a-InGaZnO (In:Ga:Zn = 4:2:3), metal with the most spin at an O vacancy (charge +1) by LAK on r²SCAN geometries (remark: not checked against measurements; a learned potential made the glass; the isotropic part lacks core polarization; such forms are almost never the stable ones; most sites may ionize in a larger cell) => isotropic ¹¹⁵In hyperfine coupling (mean over 10 sites where that is In) 2839 MHz, minimum isotropic ¹¹⁵In hyperfine coupling constant among 10 sites where that atom is In 1167 MHz, maximum ¹¹⁵In a_iso across the 10 sites where that metal is indium 5639 MHz, scatter (1σ) of the isotropic ¹¹⁵In hyperfine coupling (over 10 sites where that is In) 1237 MHz
reaction Rh(cod)Cp(g) + 26 H2O(g) → Rh(s) + 13 CO2(g) + 69/2 H2(g), cod: 1,5-cyclooctadiene by RPBE//rev-vdW-DF2 (remark: this method missed its lab check, putting depositions too far uphill) => electronic energy of reaction 10.41 eV, Δ_rG at 200 °C, p_i = 1 bar for every gas -6.31 eV, Δ_rG at 300 °C, p_i = 1 bar for every gas -8.53 eV, Δ_rG at 400 °C, p_i = 1 bar for every gas -10.84 eV
CC(O)CHC(CF₂)O on Cu(111) by optB88-vdW//rev-vdW-DF2 (remark: the same calculation in rev-vdW-DF2 missed its lab check) => ΔE_f [CH₄(g)/H₂O(g)/HF(g)/H₂(g) reference] 10.36 eV
In6 cluster adsorbed on Si(111) with 1 ML H (H to top Si atom ratio of 1:1), lowest total energy among the structures sampled, no cluster-surface reaction by rev-vdW-DF2 (remark: the same calculation in r2SCAN+rVV10 missed its lab check; a larger cell may hold a lower, longer shape; rests on an intact structure that is metastable against reacting with the surface) => E_(N−1) + E_1 − E_N (adsorbed clusters and isolated adatom) 1.56 eV, fragmentation energy into adsorbed clusters of 4 and 2 atoms 2.10 eV, fragmentation energy into adsorbed clusters of 3 and 3 atoms 2.68 eV
ordered Mg₀.₅Zn₀.₅Ag (space group Fm-3m) by DFT (PBEsol) (remark: not checked against measurements) => total Fermi surface area, summed over both spins 35.3 Å⁻², average Fermi velocity 13.8 ×10⁵ m/s, Fermi-level DOS per atom 0.261 states/(eV atom)
perovskite SrTiO₃ with 2 Nd substituting for Sr and 1 Sr vacancy per 4 formula units, zero-stress geometry with Cm symmetry, lowest-energy atomic arrangement found, axes chosen so that a_pc ≤ b_pc ≤ c_pc by r²SCAN+rVV10 (remark: this method missed its lab check; the cell is polar, so this may be a frozen ferroelectric's response; omits the quantum motion that keeps real SrTiO3 non-polar) => frequency of the soft mode polarized along a 55 cm⁻¹, frequency of the soft mode polarized along b 138 cm⁻¹, frequency of the soft mode polarized along c 71 cm⁻¹, soft-mode fraction of the ionic dielectric constant along a 0.63, soft-mode fraction of the ionic dielectric constant along b 0.24, c-axis soft-mode contribution normalized to the c-axis ionic dielectric constant 0.27
Sn-alloyed polar Pca2₁ HfO₂ with Sn on 6.25% of cation sites, fully relaxed (zero stress), one Hf₃₀Sn₂O₆₄ SQS realization, single ferroelectric domain, Voigt axes 1 ∥ long lattice vector and 3 ∥ P counted from fluorite by HSE06 hybrid DFT (remark: not checked against measurements) => C11 314 GPa, C22 411 GPa, C33 399 GPa, C23 123 GPa, C13 74 GPa, C12 118 GPa
gas-phase reaction ZrEtCl3 → ZrEtCl2 + Cl by a collision-limit estimate on PBE0-D3(BJ) (remark: not checked against measurements) => upper limit of log10 k∞ (k∞ in s⁻¹) at 200 °C -37.1, upper limit of log10 k∞ (k∞ in s⁻¹) at 300 °C -27.7, upper limit of log10 k∞ (k∞ in s⁻¹) at 400 °C -21.1
GeS₂ in the amorphous state, reaction Ge-S + H2O → Ge-OH + H-S of one molecule with one Ge-S bond, attack at the Ge of one GeS4 unit, 2.26 Å bond taken as typical, leaving S shared by 2 Ge with a bridging angle of 82° by transition-state theory on r²SCAN+rVV10 (remark: not checked against measurements; a learned potential made the glass; no tunnelling or back reaction) => log10 prefactor (s⁻¹, incl. ZPE term, 25 °C) 12.4, intrinsic rate constant at 400 °C with the molecule in place at the bond (log10 of the value in s⁻¹) 5.8, lg r at 400 °C (reaction frequency r per bond in s⁻¹, gas uptake equilibrated at 1 bar) -1.3, log10 prefactor (s⁻¹, incl. ZPE term, 400 °C) 12.0, intrinsic rate constant at 900 °C with the molecule in place at the bond (log10 of the value in s⁻¹) 8.3, lg r at 900 °C (reaction frequency r per bond in s⁻¹, gas uptake equilibrated at 1 bar) 1.4
the gas-phase ion-pair formation e⁻ + GeMe(OMe)3 → GeMe(OMe)2⁺ + OCH3⁻ + e⁻ by B2GP-PLYP-D3(BJ)//ωB97X-D3(BJ) (remark: not checked against measurements) => thermodynamic threshold (T = 0 K) 9.02 eV
In3AlAs4 (space group P-43m), Cr on In's site, an ordered alloy by DD-RSH-CAM (remark: unreliable, as a larger cell changes the relaxation energy greatly; this method missed its lab check on levels) => Franck–Condon relaxation energy on electron trapping by the 0 charge state 0.23 eV, mean phonon energy ħω for electron capture at q = 0 24 meV
clean Mo(110), reaction MoO2(acac)2 → MoO(acac)2* + O* (MoO2(acac)2 = bis(acetylacetonato)dioxomolybdenum) at a full inhibitor layer of acetylacetone (enol) (bound by Hacac → C5H7O2* + ½ H2; 3.3 per nm²), 1.54 nm² of surface per supercell by rev-vdW-DF2//r²SCAN+rVV10 (remark: not checked against measurements; from a constrained structure, not a true saddle; the inhibitors move aside, over an unknown barrier; the top may be a constrained point on the way into the layer) => transition-state energy relative to the separated reactants 0.49 eV, ΔE‡ shift of the TS level by the inhibitor (inhibited − uninhibited, best site on each) 6.19 eV
the reaction Al(CH3)3* + RhF6* → Al(CH3)3F* + RhF5* on Al/Rh-terminated RhAl(110) by harmonic transition-state theory on rev-vdW-DF2 (remark: this method missed its lab check on barriers; further bonds break past the saddle) => log10 of the site-normalized backward rate constant in s⁻¹ at unit coverages, 300 °C -18.2
gaseous SiMe3Br, name: bromotrimethylsilane by binary-encounter-Bethe (BEB) theory on Hartree-Fock orbitals with an ωB97M-V threshold (remark: not checked against measurements) => peak total electron-impact ionisation cross-section 15.9 Å², peak position of the electron-impact ionization cross section 68 eV
monoclinic Hf₀.₅Zr₀.₅O₂ of space group P21/c doped with Y (12.5% of cation sites) and Ce (6.25% of cation sites), compensated by vacancies on 3.12% of O sites, zero external stress, random alloy modelled by one Hf₁₃Zr₁₃Y₄Ce₂O₆₂ SQS by r²SCAN+rVV10 (remark: the monoclinic phase is strongly distorted) => mean Born charge of yttrium 3.94 e, mean Born charge of hafnium 5.13 e, mean Born charge of zirconium 5.20 e, mean Born charge of cerium 5.21 e, mean Born charge of oxygen -2.59 e
a-InGaZnO (In:Ga:Zn = 3:1:1), O atom (bonded to 4 In; 3.77 Å from the defect) at interstitial H (charge +1; as a hydroxyl; nearest metals Ga at 2.5 Å, Zn at 2.6 Å, In at 2.7 Å, In at 2.9 Å and In at 3.1 Å) by LAK on r²SCAN geometries (remark: such values missed their lab check; a learned potential made the glass) => ¹⁷O quadrupolar coupling constant C_Q -2.29 MHz
low quartz (O₂Si), substitutional Al impurity at the Si site, charge -1, atom: Si with 4 O at 1.58 to 1.64 Å, 3.1 Å from the defect by r²SCAN ΔSCF (remark: such values missed their lab check; the frozen core may make Si's shifts 10 to 20% too large) => Si 2p core-level binding energy shift from the defect-free crystal -1.35 eV, initial-state term of ΔE_B(Si 2p) (defective minus perfect crystal) -1.34 eV, core-hole screening component of the silicon 2p XPS chemical shift vs. the defect-free crystal -0.01 eV
a regular Hf-O bond near the interface of amorphous HfO2 on amorphous InGa3Zn2O8, 1.6 Å into the amorphous HfO2 from interface 2, total charge 0, reaction: Hf-O + HF → Hf-F + H-O by r2SCAN meta-GGA (remark: one path at one site in one model; a doubtful saddle; no saddle lies above both ends; more than one step, with one saddle converged; not checked against measurements) => energy of the transition state with respect to the neutral site plus free HF 0.60 eV
substrate-free ZrO₂ film with a thickness of 12 cation layers, cut parallel to the (100) plane of the polar Pca21 crystal, bulk polarization along c, pristine surfaces by one-shot HSE06 on r²SCAN+rVV10 orbitals and geometries (remark: not checked against measurements; the k-mesh can miss a band edge) => energy from the valence band maximum to the vacuum level (average of both surfaces) 8.34 eV, electron affinity referenced to the mean vacuum level of the two surfaces 3.12 eV, theoretical energy gap (counting any surface states) 5.2 eV
Al(CH₃)₂ adsorbate on a NiAl(110) slab with Al/Ni termination and 2.4 preadsorbed C5H5 per nm², slab area 1.64 × 10⁻¹⁴ cm² per cell by RPBE//rev-vdW-DF2 (remark: the same calculation in rev-vdW-DF2 missed its lab check on clean surfaces; the search may have missed a lower arrangement of the layer) => formation energy relative to Al(s), CH₄(g) and H₂(g) 1.37 eV
monoclinic HfO2 (space group P21/c), Ti on Hf's site next to interstitial N, charge -1, at a 3-fold site of O, C1 symmetry, local vibrational mode: the only one, mainly a stretch of O-N by HSE06 at r²SCAN's lattice (remark: its lab check passed, but had no case like this; the structure may be metastable in r2SCAN) => ω_harm 1007 cm⁻¹
GaInO₄Zn (space group R3m), substitutional Ge impurity at the Ga site, ordered structure, +1 charge state, defect concentration 1×10²⁰ cm⁻³, 300 K, RTA, electron-phonon scattering neglected by r²SCAN + T-matrix and Boltzmann transport (remark: this method missed its lab check on dopants that give free carriers; the defect's scattering is probably a little low; the real, disordered material conducts heat much less well) => phonon frequency f_50 at 50% of the accumulated κ_ph 1.7 THz, phonon mean free path at 50% cumulative thermal conductivity 170 nm
the Σ11 (554)/(-1-18)[1-10] asymmetric tilt grain boundary in bcc Nb by r2SCAN meta-GGA (remark: not checked against measurements) => work of separation relative to the crystal's relaxed free surfaces 3.83 J/m², work of separation of the perfect crystal along the grain boundary planes 5.07 J/m²
gas-phase dissociation AuMe(PF3) → AuMe + PF3 by ωB97M-V//ωB97X-D3(BJ) (remark: not checked against measurements) => bond dissociation energy (BDE) at 0 K 1.44 eV
bare α-Al2O3(0001), Mo atom (in Cl4Mo; bonded to 4 Cl, and to 3 O of the surface) of the adsorbed product of the step MoCl5 → MoCl4* + Cl*, coverage 0.73 per nm² by r²SCAN ΔSCF on r²SCAN+rVV10 geometries (remark: not checked against measurements; the product may have lower forms; about the mean of a spin-split line; functionals disagree widely; less sure for a transition metal in a compound) => initial-state part of the Mo 3d5/2 shift (relative to Mo bonded to 6 C in gaseous hexacarbonylmolybdenum) 3.39 eV
one titanium atom on an unsupported 1H-phase MoS₂ monolayer with one sulfur vacancy on the upper side by rev-vdW-DF2 on r²SCAN+rVV10 geometries (remark: the same calculation in r2SCAN+rVV10 missed its lab check; the top is a crossing of two electronic states) => energy at the top of the pass-through barrier, relative to the atom far from the sheet -0.80 eV, energy at the through-sheet saddle point with respect to an adatom on the defect-free sheet 1.92 eV
S segregated at the Σ7 (21-30)[0001] symmetric tilt grain boundary in hcp Ru, optimal segregation site, A = 0.61 nm² per solute atom by r2SCAN meta-GGA => distance between the sulfur solute and its closest ruthenium neighbor 2.21 Å, Bader charge on the S solute atom -0.57 e, sulfur solute atomic volume from Voronoi analysis 13.7 Å^3
TiN(111) covered by a complete O layer continuing the N sublattice, with H on one third of the O atoms, reaction O-H* + RuCp2 → O-Ru(C5H5)* + CpH (RuCp2 = bis(cyclopentadienyl)ruthenium), 0.93 nm² of surface per supercell by r²SCAN+rVV10 (remark: not checked against measurements) => reaction energy with the products still adsorbed, referenced to the separated reactants 1.01 eV, overall reaction energy, separated reactants to separated products 1.06 eV, reaction energy for desorption of the gaseous product 0.05 eV
loss of neutral SH from gas-phase Ta(SH)⁺ to give Ta⁺ by ωB97M-V//ωB97X-D3(BJ) (remark: not checked against measurements; an atom's spin-orbit lowering may be too small) => energy change on dissociation at 0 K 3.64 eV
the aqueous cleavage of the Si-N bond of Si(NHSiH3)F2-NHSiH3 (a cluster model of silicon nitride) by water (helped by H3PO4), 3 further explicit waters, etchant at 1 mol/L, associative path by PBE0-D3(BJ)/SMD//B3LYP-D4 (remark: this method missed its lab check) => ΔG(INT3, adduct) vs. separated reactants at 25 °C 11.8 kJ mol⁻¹, ΔG (separated reactants → TS4, Si–O bond forms, T = 25 °C) 35.5 kJ mol⁻¹, G(INT4, adduct) − G(separated reactants) at 25 °C -17.2 kJ mol⁻¹, G(fifth intermediate, adduct) − G(separated reactants) at 25 °C -28.8 kJ mol⁻¹, Gibbs energy of the sixth transition state relative to the separated reactants (Si-O breaks and 3 H transfers, 25 °C) 35.6 kJ/mol, G_rel of intermediate 6 (adduct, 25 °C, zero at isolated reactants) 9.8 kJ mol⁻¹
F/NH-terminated β-Si₃N₄(0001) (6.0 F/nm², 6.0 NH/nm²), reaction Si* + F* + SiI4(g) → SiI* + SiFI3(g) at a top Si atom (originally bonded to 3 N and 1 F), periodic surface cell, 1.50 nm² in area by r²SCAN+rVV10 (remark: not checked against measurements) => ligand uptake energy (negative = exothermic) 0.32 eV
wurtzite-type Al₀.₇₅Sc₀.₂₅N with yttrium substituted on 16.7% of the cation sites, film orientation (0001), +3% biaxial strain, single quasi-random Al₂₈Sc₁₂Y₈N₄₈ supercell, mono-domain by DFT (PBEsol) (remark: the same calculation in r2SCAN+rVV10 missed its lab check) => d33,f along the film normal 31.21 pm/V